First-principles data

| Crystal | Symmetry | System | Method | Remark | Result |
|---|---|---|---|---|---|
| gaseous WO2(NMe2)2 | - | - | PBE0-D3(BJ) | - | dipole moment 5.03 D; HOMO energy -6.64 eV; calculated HOMO-LUMO gap 5.77 eV; zero-point energy 448.4 kJ/mol; standard entropy at 298 K 463 J/(mol K); harmonic wavenumber of the strongest infrared band 1006 cm-1 |
| bare beta-Ga2O3(010) | - | ligand transfer O* + MoF6 → O-MoF5* + F*, which hands F to a top Ga atom (originally bonded to 3 O), 1.37 nm² surface cell | r²SCAN+rVV10 | not checked against measurements; the surface is metastable, as it has a lower form | reaction energy (from the separated reactants to the product) -2.71 eV |
| Σ31 (651)[-111] symmetric tilt grain boundary in CsCl-type NiAl | - | - | r²SCAN + Landauer transport | this method missed its lab check on pure metals' clean boundaries; a lower structure may exist; may depend on the cell's size | specific resistance 0.519 fΩ m²; mean electron reflection probability 35.0 %; Landauer conductance per area 0.6744 ×10¹⁵ S/m² |
| nitrogen-on-oxygen substitutional defect in amorphous indium-gallium-zinc oxide (In:Ga:Zn molar ratio of 3:2:1) | - | in place of an O atom that was bonded to two Ga (1.88, 1.89 Å) and two In (2.25, 2.29 Å) | HSE06 | a learned potential made the glass; not checked against measurements, and a related check on crystals missed; a single hole may be bound too weakly; one site in one model | effective correlation energy U -0.37 eV |
| free-standing (110)-cut membrane of rutile-structured TiO2 (P42/mnm) comprising 4 cationic layers | - | double-sided adsorption, 4 H2O per side per (2×1) cell of 38 Å² | r²SCAN+rVV10 | not checked against measurements | mean cation Bader charge in cation layer 1 (counted from the surface, mean of both faces) 2.36 e; mean cation Bader charge in cation layer 2 (counted from the surface, mean of both faces) 2.36 e |
| Y–Ti co-doped polar o-phase HfO2 (Pca2_1) with Y on 6.25% and Ti on 3.12% of cation sites, compensated by vacancies on 1.56% of O sites | - | no applied stress, Hf29Y2TiO63 quasirandom supercell (one configuration), homogeneous reversal via polar-spacer layer interchange | r2SCAN | not checked against measurements; another path to the same state is lower | switching barrier 62.9 meV per formula unit |
| reaction Mo(N(CH3)2)(NH3)* → Mo(N(CH3)2)* + NH3* on Mo/N-terminated β-Mo2N(001) | - | - | RPBE//rev-vdW-DF2 | this method puts whole depositions too far uphill; the program warned about an electronic state | reaction energy (each species adsorbed separately) 0.14 eV |
| bare CoSi2(111), ending in a Si-Co-Si trilayer | - | Ti atom (bonded to 4 N, and to Co of the surface) of intact adsorbed Ti(NMe2)4, coverage 0.91 per nm² | r²SCAN on r²SCAN+rVV10 geometries | - | Bader charge of Ti (ground state) 1.83 e; Bader charge of Ti (with the core hole, counting its charge) 1.45 e; adsorbate's gain of Bader electrons with the core hole (which overstates the charge transfer) 1.18 |
| gas-phase reaction Ti(CH3)2Cp2 → TiCp2 + C2H6 | - | - | ωB97M-V//PBE0-D3(BJ) | not checked against measurements; unsure, as CCSD(T) disagrees | reaction enthalpy at 298 K -6.3 kJ/mol |
| O-loss channel forming MoO(OH)⁻ in DEA to gaseous MoO2(OH) | - | - | PBE0-D3(BJ)//ωB97X-D3(BJ) | not checked against measurements | thermochemical threshold energy at 0 K 5.28 eV |
| overlayer of Al2O3 on (001)-oriented In0.5Ga0.5As terminated by cations | - | O vacancy (charge 0; 4.5 Å into the amorphous Al2O3 from the interface; nearest its centre are Al at 1.7 Å, Al at 1.9 Å and Al at 2.0 Å) in a stack | PBEsol on HSE06 geometries | atoms' shifts narrowly missed their lab check; one small model of the interface; the alloy is an ordered stand-in | initial-state Al 2p binding-energy shift caused by the defect (one atom 3.3 Å from the defect's centre) 0.11 eV |
| 4H-SiC | P63mc | Ru substitutional on Si, 4H phase, 1×10²⁰ cm⁻³ neutral defects on Si h sites | r²SCAN + T-matrix and Boltzmann transport | this method missed its lab check | mean phonon-defect scattering rate (2 THz) 0.85 ns⁻¹; mean phonon-defect scattering rate (3 THz) 9.6 ns⁻¹; mean phonon-defect scattering rate (4 THz) 230 ns⁻¹; mean phonon-defect scattering rate (6 THz) 100 ns⁻¹; mean phonon-defect scattering rate (8 THz) 65 ns⁻¹; mean phonon-defect scattering rate (12 THz) 77 ns⁻¹ |